At the r²SCAN level, Sr3MgC8 [Cm] (remark: doubtful: the cell and its end members may not have kept one structure) shows a mixing enthalpy with respect to C2/m MgC2 and C2/m SrC2 of 44.17 meV atom⁻¹.